Simulation summary

In7AlAs8 (F-43m), interstitial Al by the study of a defect in DD-RSH-CAM (with r²SCAN+rVV10's lattice and size correction) → min(ET − EV, EC − ET) for the deepest defect level in DD-RSH-CAM 0.18 eV